Crystal & Symmetry & Functional & Result \\
\hline
AuY₂As & Cmcm & DFT (r2SCAN) & plasma frequency 2.98 eV; rms Fermi velocity 4.87 ×10⁵ m/s; resistivity times mean free path 30.4 ×10⁻¹⁶ Ω m²; lowest plasma frequency 1.02 eV; highest plasma frequency 3.83 eV; resistivity times mean free path along best axis 17.8 ×10⁻¹⁶ Ω m² \\
Sc₃N₂ & R-3m & DFT (r2SCAN) & plasma frequency 2.82 eV; rms Fermi velocity 2.78 ×10⁵ m/s; resistivity times mean free path 19.2 ×10⁻¹⁶ Ω m²; lowest plasma frequency 2.02 eV; highest plasma frequency 3.14 eV; resistivity times mean free path along best axis 15.9 ×10⁻¹⁶ Ω m² \\
Ga₂MnZr & P4/mmm & DFT (r2SCAN) & plasma frequency 3.46 eV; rms Fermi velocity 4.55 ×10⁵ m/s; resistivity times mean free path 21.0 ×10⁻¹⁶ Ω m²; lowest plasma frequency 3.27 eV; highest plasma frequency 3.55 eV; resistivity times mean free path along best axis 19.7 ×10⁻¹⁶ Ω m² \\
GaZnIrCa & C2/m & DFT (r2SCAN) & plasma frequency 3.56 eV; rms Fermi velocity 4.97 ×10⁵ m/s; resistivity times mean free path 20.8 ×10⁻¹⁶ Ω m²; lowest plasma frequency 2.31 eV; highest plasma frequency 4.31 eV; resistivity times mean free path along best axis 14.9 ×10⁻¹⁶ Ω m² \\
CuBa₄Sb₃O₁₂ & Im-3m & DFT (r2SCAN) & plasma frequency 1.00 eV; rms Fermi velocity 2.03 ×10⁵ m/s; resistivity times mean free path 157 ×10⁻¹⁶ Ω m²; spin polarisation of current 36 % \\
AlZn₃La₂ & Imm2 & DFT (r2SCAN) & plasma frequency 3.42 eV; rms Fermi velocity 3.65 ×10⁵ m/s; resistivity times mean free path 16.3 ×10⁻¹⁶ Ω m²; lowest plasma frequency 3.24 eV; highest plasma frequency 3.65 eV; resistivity times mean free path along best axis 14.3 ×10⁻¹⁶ Ω m² \\
AlAuPd & P-1 & DFT (r2SCAN) & plasma frequency 5.96 eV; rms Fermi velocity 8.80 ×10⁵ m/s; resistivity times mean free path 12.9 ×10⁻¹⁶ Ω m²; lowest plasma frequency 5.25 eV; highest plasma frequency 6.55 eV; resistivity times mean free path along best axis 11.3 ×10⁻¹⁶ Ω m² \\
In₃AuCa₄ & P4/mmm & DFT (r2SCAN) & plasma frequency 5.40 eV; rms Fermi velocity 7.98 ×10⁵ m/s; resistivity times mean free path 14.8 ×10⁻¹⁶ Ω m²; lowest plasma frequency 4.82 eV; highest plasma frequency 5.66 eV; resistivity times mean free path along best axis 13.2 ×10⁻¹⁶ Ω m² \\
HfZr2C2 & C2/c & DFT (r2SCAN) & plasma frequency 3.64 eV; rms Fermi velocity 4.06 ×10⁵ m/s; resistivity times mean free path 16.8 ×10⁻¹⁶ Ω m²; lowest plasma frequency 2.80 eV; highest plasma frequency 4.14 eV; resistivity times mean free path along best axis 14.3 ×10⁻¹⁶ Ω m² \\
AcNiSbH & P3m1 & DFT (r2SCAN) & plasma frequency 3.71 eV; rms Fermi velocity 4.81 ×10⁵ m/s; resistivity times mean free path 18.1 ×10⁻¹⁶ Ω m²; lowest plasma frequency 3.50 eV; highest plasma frequency 4.09 eV; resistivity times mean free path along best axis 15.0 ×10⁻¹⁶ Ω m² \\
BaMg3Au2 & P6/mmm & DFT (r2SCAN) & plasma frequency 3.88 eV; rms Fermi velocity 5.58 ×10⁵ m/s; resistivity times mean free path 20.3 ×10⁻¹⁶ Ω m²; lowest plasma frequency 2.94 eV; highest plasma frequency 5.28 eV; resistivity times mean free path along best axis 11.7 ×10⁻¹⁶ Ω m² \\
Rh2TiGa & Fm-3m & DFT (r2SCAN) & plasma frequency 3.55 eV; rms Fermi velocity 3.05 ×10⁵ m/s; resistivity times mean free path 12.6 ×10⁻¹⁶ Ω m² \\
ZnPd₅S & P4/mmm & DFT (r2SCAN) & plasma frequency 2.86 eV; rms Fermi velocity 3.83 ×10⁵ m/s; resistivity times mean free path 26.2 ×10⁻¹⁶ Ω m²; lowest plasma frequency 2.64 eV; highest plasma frequency 3.27 eV; resistivity times mean free path along best axis 23.7 ×10⁻¹⁶ Ω m² \\
CuHf₄N₂ & Cmcm & DFT (r2SCAN) & plasma frequency 3.42 eV; rms Fermi velocity 4.33 ×10⁵ m/s; resistivity times mean free path 19.1 ×10⁻¹⁶ Ω m²; lowest plasma frequency 2.71 eV; highest plasma frequency 4.10 eV; resistivity times mean free path along best axis 13.4 ×10⁻¹⁶ Ω m² \\
TbCd & Pm-3m & DFT (r2SCAN) & plasma frequency 4.02 eV; rms Fermi velocity 3.80 ×10⁵ m/s; resistivity times mean free path 13.2 ×10⁻¹⁶ Ω m²; spin polarisation of current -6 % \\
Ga₂CrMo₃C₂ & P3m1 & DFT (r2SCAN) & plasma frequency 3.74 eV; rms Fermi velocity 4.11 ×10⁵ m/s; resistivity times mean free path 15.6 ×10⁻¹⁶ Ω m²; lowest plasma frequency 1.43 eV; highest plasma frequency 4.47 eV; resistivity times mean free path along best axis 11.2 ×10⁻¹⁶ Ω m² \\
TaNb2W5 & I4/mmm & DFT (r2SCAN) & plasma frequency 7.12 eV; rms Fermi velocity 8.56 ×10⁵ m/s; resistivity times mean free path 8.90 ×10⁻¹⁶ Ω m²; lowest plasma frequency 6.55 eV; highest plasma frequency 7.38 eV; resistivity times mean free path along best axis 8.34 ×10⁻¹⁶ Ω m² \\
AgCu₃ & Cmcm & DFT (r2SCAN) & plasma frequency 8.31 eV; rms Fermi velocity 11.2 ×10⁵ m/s; resistivity times mean free path 8.28 ×10⁻¹⁶ Ω m²; lowest plasma frequency 8.01 eV; highest plasma frequency 8.49 eV; resistivity times mean free path along best axis 8.01 ×10⁻¹⁶ Ω m² \\
TaRh2Zn & I4/mmm & DFT (r2SCAN) & plasma frequency 4.98 eV; rms Fermi velocity 6.95 ×10⁵ m/s; resistivity times mean free path 14.0 ×10⁻¹⁶ Ω m²; lowest plasma frequency 2.52 eV; highest plasma frequency 7.86 eV; resistivity times mean free path along best axis 5.68 ×10⁻¹⁶ Ω m² \\
Al₂Cu₂PdIrTi₂ & P-4m2 & DFT (r2SCAN) & plasma frequency 3.08 eV; rms Fermi velocity 3.03 ×10⁵ m/s; resistivity times mean free path 16.1 ×10⁻¹⁶ Ω m²; lowest plasma frequency 3.07 eV; highest plasma frequency 3.10 eV; resistivity times mean free path along best axis 15.9 ×10⁻¹⁶ Ω m² \\
Bi₂Pt₂Ba & I4/mmm & r2SCAN+rVV10 & plasma frequency 4.67 eV; rms Fermi velocity 6.94 ×10⁵ m/s; resistivity times mean free path 16.9 ×10⁻¹⁶ Ω m²; lowest plasma frequency 3.17 eV; highest plasma frequency 5.26 eV; resistivity times mean free path along best axis 13.5 ×10⁻¹⁶ Ω m² \\
NbLa₅N₆ & C2/m & DFT (r2SCAN) & plasma frequency 3.56 eV; rms Fermi velocity 5.76 ×10⁵ m/s; resistivity times mean free path 23.0 ×10⁻¹⁶ Ω m²; lowest plasma frequency 3.37 eV; highest plasma frequency 3.80 eV; resistivity times mean free path along best axis 21.1 ×10⁻¹⁶ Ω m² \\
FeCrVTi & P4mm & DFT (r2SCAN) & plasma frequency 4.71 eV; rms Fermi velocity 4.12 ×10⁵ m/s; resistivity times mean free path 9.87 ×10⁻¹⁶ Ω m²; lowest plasma frequency 4.48 eV; highest plasma frequency 4.82 eV; resistivity times mean free path along best axis 9.38 ×10⁻¹⁶ Ω m² \\
Bi₁₂SnIr₄ & Im-3 & r2SCAN+rVV10 & plasma frequency 2.98 eV; rms Fermi velocity 5.66 ×10⁵ m/s; resistivity times mean free path 32.6 ×10⁻¹⁶ Ω m² \\
In₂AgY₃ & P4/mmm & DFT (r2SCAN) & plasma frequency 3.31 eV; rms Fermi velocity 4.37 ×10⁵ m/s; resistivity times mean free path 21.0 ×10⁻¹⁶ Ω m²; lowest plasma frequency 3.15 eV; highest plasma frequency 3.39 eV; resistivity times mean free path along best axis 20.7 ×10⁻¹⁶ Ω m² \\
BaCa2Cu2Ge2 & R-3m & DFT (r2SCAN) & plasma frequency 1.67 eV; rms Fermi velocity 3.55 ×10⁵ m/s; resistivity times mean free path 66.0 ×10⁻¹⁶ Ω m²; lowest plasma frequency 1.51 eV; highest plasma frequency 1.75 eV; resistivity times mean free path along best axis 58.7 ×10⁻¹⁶ Ω m² \\
Ca3In2Bi4 & Pnnm & r2SCAN+rVV10 & plasma frequency 0.45 eV; rms Fermi velocity 2.89 ×10⁵ m/s; resistivity times mean free path 748 ×10⁻¹⁶ Ω m²; lowest plasma frequency 0.44 eV; highest plasma frequency 0.47 eV; resistivity times mean free path along best axis 738 ×10⁻¹⁶ Ω m² \\
Pd₇LaO₁₂ & Im-3 & DFT (r2SCAN) & plasma frequency 1.62 eV; rms Fermi velocity 1.72 ×10⁵ m/s; resistivity times mean free path 37.3 ×10⁻¹⁶ Ω m²; spin polarisation of current 93 % \\
MgRu2As2 & I4/mmm & DFT (r2SCAN) & plasma frequency 3.95 eV; rms Fermi velocity 5.69 ×10⁵ m/s; resistivity times mean free path 18.5 ×10⁻¹⁶ Ω m²; lowest plasma frequency 3.76 eV; highest plasma frequency 4.31 eV; resistivity times mean free path along best axis 14.8 ×10⁻¹⁶ Ω m² \\
CaMgAu6 & Pmm2 & DFT (r2SCAN) & plasma frequency 6.29 eV; rms Fermi velocity 10.1 ×10⁵ m/s; resistivity times mean free path 13.1 ×10⁻¹⁶ Ω m²; lowest plasma frequency 5.82 eV; highest plasma frequency 6.73 eV; resistivity times mean free path along best axis 12.0 ×10⁻¹⁶ Ω m² \\
Sn₂Sr₄N & I4₁/amd & DFT (r2SCAN) & plasma frequency 1.66 eV; rms Fermi velocity 3.08 ×10⁵ m/s; resistivity times mean free path 59.1 ×10⁻¹⁶ Ω m²; lowest plasma frequency 1.17 eV; highest plasma frequency 1.85 eV; resistivity times mean free path along best axis 47.2 ×10⁻¹⁶ Ω m² \\
Pt₁₀YLa & Pmmm & DFT (r2SCAN) & plasma frequency 4.82 eV; rms Fermi velocity 5.01 ×10⁵ m/s; resistivity times mean free path 11.1 ×10⁻¹⁶ Ω m²; lowest plasma frequency 4.16 eV; highest plasma frequency 5.90 eV; resistivity times mean free path along best axis 7.49 ×10⁻¹⁶ Ω m² \\